Simulation summary

compound, theory, result
oxygen on Co(0001) at -2% strain, "r2SCAN (our DFT code, four layers)", O adsorption energy at 1/4 ML -2.67 eV; O adsorption energy from 1/4 to 1/2 ML -1.73 eV
insertion InBr + H3Si–PH2 → H3Si–InBr–PH2, CCSD(T) at the basis limit, insertion barrier 160.08 kJ/mol; reaction energy 7.60 kJ/mol
"O atom jumping along Si(0)–Si(III)–O in Si(110)/SiO2 interface model H (entry 52, d(Si–Si) = 2.31 Å, ∠Si–O–Si = 146°) at a strain of +1.0%", "r2SCAN (VASP, on a learned potential's structure, mesh: 2)", formation energy relative to the atom in crystalline Si -1.29 eV
"Ga for Si in plane 2 (site 2, with 4 Si as neighbours) at a contact of amorphous Ti0.33Si0.67 on Si, sample 4", HSE06+SOC, segregation energy from the bulk -0.69 eV; shift of the electron barrier 0.470 eV
"a-Co0.50Si0.50/Si (contact sample 1, dopant: Al_Si, plane 4, site 1, NN: 4 Si)", r²SCAN, "volume added by the dopant 1.92 Å³; energy left once the dopant is taken out 0.00028 eV; volume change left once the dopant is taken out, in size 0.025 Å³"
"As replacing Si at site 1, coordinated by 4 Ti and 3 Ge, in the amorphous layer of an a-Ti0.62(Si,Ge)0.38/Si0.5Ge0.5 contact (sample 3)", r²SCAN, "volume added by the dopant 1.27 Å³; energy left once the dopant is taken out 7e-05 eV; volume change left once the dopant is taken out, in size 0.028 Å³"
"B for Si in plane 3 (site 1, with 4 Si as neighbours) at a contact of amorphous Ti0.50Si0.50 on Si, sample 5", HSE06+SOC, segregation energy from the bulk -1.29 eV; shift of the electron barrier 0.460 eV
"Ga hopping along Si⁰-Si¹⁺-O at a Si(110)/SiO2 interface, model E (entry 12: Si-Si 2.35 Å, Si-O-Si 127°) with charge +1", "HSE06 (VASP, on a learned potential's structure, mesh: 2)", formation energy relative to the atom in crystalline Si and a host with the same charge 1.32 eV
"a-Co0.50Si0.50/Si (contact sample 2, dopant: P_Si, plane 3, site 1, NN: 4 Si)", "HSE06 (VASP, unrelaxed)", segregation energy from the bulk -0.9 eV; shift of the electron barrier -0.930 eV
Σ27(115) copper grain boundary with oxygen replacing the host atom at the crowded site, r²SCAN, excess volume 0.526 Å; specific resistance 1.016 fΩ m²
oxygen on a monolayer of Ir on Rh on Ir(111) at +5% strain, the mean of r2SCAN and BEEF-vdW, O adsorption energy at 1/4 ML -2.28 eV; O adsorption energy from 1/4 to 1/2 ML -1.46 eV; energy of swapping the top two layers under oxygen -0.18 eV/atom
adsorbed oxygen on a single-layer Tc skin on Ru(0001) (slab strained by +2%), "HSE06 (our DFT code, cutoff ev: 600, free layers: 2, k points: 12, layers: 4)", O adsorption energy from 1/2 to 1 ML -2.94 eV
oxygen on Pt(111) at +1% strain, the mean of r2SCAN and BEEF-vdW, O adsorption energy at 1/4 ML -1.16 eV; O adsorption energy from 1/4 to 1/2 ML -0.67 eV; change in work function at 1/4 ML 0.14 eV; upright O vibration at 1/4 ML 442 cm⁻¹; energy of swapping the top two layers under oxygen 0.00 eV/atom
"Al for Si in plane 3 (site 1, with 4 Si as neighbours) at a contact of amorphous Ti0.50Si0.50 on Si, sample 11", "HSE06 (our DFT code, unrelaxed)", segregation energy from the bulk -0.8 eV; shift of the electron barrier 0.441 eV
"indium dopant replacing silicon at film site 1, next to 4 Ti and 3 Si atoms, in sample 3 of an amorphous Ti0.50Si0.50 contact to silicon", "r2SCAN (VASP, relaxed, k points: 4, spin orbit: False)", segregation energy from the bulk -0.75 eV; shift of the electron barrier 0.061 eV; volume added by the dopant 6.71 Å³
"boron impurity occupying germanium site 3 in plane 5, surrounded by 1 Ge and 3 Si, at an amorphous Ti0.50(Si,Ge)0.50 contact on Si0.5Ge0.5 (sample 4)", "r2SCAN (VASP, unrelaxed, k points: 4)", segregation energy from the bulk -0.2 eV; shift of the electron barrier 0.756 eV